DFT results

compound; symmetry; method; result; measured
NbS2Cl2; P-1; r2SCAN+D4; total magnetic moment per atom 0.0 Bohr magnetons per atom; -
Ca3Ti2O7; Cmc21; DFT-r2SCAN; "high-frequency dielectric constant ε_∞ 4.88; minimum optical phonon frequency at q = 0 107 cm^-1; highest phonon frequency at Γ with the non-analytical term correction 805 cm^-1; mean polar phonon frequency 143 cm^-1"; -
tetragonal lithium copper aluminum phosphide (Li2CuAlP2); I-42d, tetragonal; DFT-r2SCAN; "high-frequency dielectric constant ε_∞ 9.13; minimum optical phonon frequency at q = 0 97 cm^-1; highest phonon frequency at Γ with the non-analytical term correction 484 cm^-1"; -
monoclinic vanadium antimonate; Cc, monoclinic; DFT-HSE06; theoretical band gap E_g 2.3 eV; -
cubic Sr-Ag-Au compound SrAgAu4; F-43m, cubic; DFT-r2SCAN; ΔE_f -0.4 eV/atom; -
NaInH4; Cmcm; r2SCAN+rVV10; atomic volume 14 Å3/atom; -
orthorhombic BrFGe; Pnma, orthorhombic; r2SCAN+rVV10; "density ρ 4.13 g/cm^3; ΔE vs. competing phases 55 meV per atom; atomization energy per atom 3.48 eV/atom"; -
cubic lead palladium selenide (Pb4PdSe4); P-43m, cubic; r2SCAN+rVV10; total magnetic moment per atom 0.0 Bohr magnetons per atom; -
monoclinic AsBLi2O4; Cc, monoclinic; DFT-r2SCAN; "density ρ 2.51 g/cm^3; ΔE vs. competing phases 50 meV per atom; atomization energy per atom 5.06 eV/atom"; -
KI3Cl2; C2; r2SCAN+rVV10; atomic volume 36 Å3/atom; -
cubic Laves phase Ir2Lu; -; r2SCAN, from the optical spectrum; intraband plasma energy ħω_p 2.85 eV; -
monoclinic barium scandium bromide (BaScBr5); C2/c, monoclinic; r2SCAN+rVV10; "dn_avg/dP 57.64 10⁻³ per GPa; maximum stress-optic coefficient 25.05 per TPa; maximum M_2 (longitudinal acoustic mode) 108.3 10⁻¹⁵ s³/kg; max. Brillouin FOM (n⁷p²/ρv) 858.8 10⁻⁹ m² s/kg"; -
tetragonal tungsten molybdenum oxide (WMoO6); P4mm, tetragonal; r2SCAN+D4; ΔE_f -2.2 eV/atom; -
ZrNb6; I4/mmm; anisotropic Eliashberg theory in PBEsol; superconducting transition temperature from anisotropic Eliashberg theory 18.6 K; ZrNb6 (phase not stated): superconducting temperature = 10.8 K
orthorhombic silver aluminum telluride; Pmc21, orthorhombic; DFT-PBE; "density ρ 5.15 g/cm^3; ΔE vs. competing phases 17 meV per atom; atomization energy per atom 3.04 eV/atom"; -
D022-Ga3Ti; -; r2SCAN+rVV10; "highest Drude plasma frequency along any direction 5.01 eV; plasma frequency anisotropy (ω_p,max − ω_p,min) 0.49 eV"; -